r²SCAN+rVV10 gives the reaction MoO2Br2 → MoO2Br* + Br* at a full inhibitor layer of (dimethylamino)trimethylsilane (bound by SiMe3(NMe2) → SiC5H14N* + ½ H2; 2.0 per nm²) on clean W(110) (supercell area of 1.48 nm²) a partial charge of the reacting W atom at the transition state from Bader analysis of 0.36 e, a partial charge of the reacting Mo atom at the transition state from Bader analysis of 0.94 e and a partial charge of the reacting Br atom at the transition state from Bader analysis of -0.55 e.